r2SCAN gives the (0001) surface of MoIr5Pt2 [R-3m] a WF of 5.6 eV.
r2SCAN+rVV10 gives the (001) surface of C54 TiGe2 [#70] a WF of 4.2 eV.
r2SCAN gives the (110) surface of NbGaAl [Imm2] a WF of 4.0 eV.
r2SCAN gives the (001) surface of ZrGe2 [#63] a WF of 4.2 eV.
r2SCAN+rVV10 gives the (111) surface of Hf3Ge2As4 [Pnma] a WF of 4.4 eV.
r2SCAN gives the (001) surface of Mg10Cu9Si2 [#42] a WF of 4.1 eV.
r2SCAN predicts that the (10-10) surface of Mn3Fe3BP2 [#189] has a WF of 4.4 eV.
r2SCAN gives the (001) surface of Zr6C2N [#12] a WF of 4.5 eV.